First-principles data

α-Ga2O3 in #167 / SevenNet-l3i5 (machine-learned potential) / energy of formation -1.8 eV per atom [measured: Ga2O3 (β, monoclinic, C2/m): formation enthalpy = -1089.1 kJ/mol]
CdZnSnO4 in #51 / PBE+D3(BJ) / energy of formation -1.5 eV per atom
Sn4GeSi3 in Pm / SevenNet-l3i5 (machine-learned potential) / energy of formation 0.1 eV per atom
In3AlGa2N6 in #157 / PET-OMat-S (machine-learned potential) / energy of formation -0.3 eV per atom